Computed values

According to PBEsol ΔSCF on r2SCAN+rVV10 geometries, an O atom (in a molecule with no bond to the surface; bonded to H and C; donating an H bond to O) of intact adsorbed acetic acid on α-quartz SiO2(0001) with 9.7 geminal silanols per nm² (coverage 0.70 per nm²) (remark: its lab check passed, but had no case like this) has a core-level O 1s binding energy (from the vacuum level of the adsorbate-free surface, calibrated to one measured line) of 539.81 eV and a core-level O 1s binding-energy shift (relative to the substrate's own line) of 1.83 eV. At the r2SCAN ΔSCF on r2SCAN+rVV10 geometries level, a surface O atom (bonded to 3 Hf, and to Zr of the adsorbate; 2.6 Å below the adsorbate-free surface's top heavy atom) beside the adsorbed product of the step O-H* + Zr(NMe2)4 → O-Zr(NMe2)3* + HNMe2 on amorphous HfO2 with 6.7 OH per nm² (coverage 0.84 per nm²) (remark: its lab check passed, but had no case like this; one small patch, and a learned potential made the glass; the product may have lower forms) shows a core-level O 1s binding energy (from the vacuum level of the adsorbate-free surface, calibrated to one measured line) of 534.82 eV, a core-level O 1s binding-energy shift (relative to the substrate's own line) of 0.47 eV, an initial-state part of the O 1s shift (relative to the substrate's own line) of 0.45 eV and a final-state (screening) part of the O 1s shift (relative to the substrate's own line) of 0.02 eV.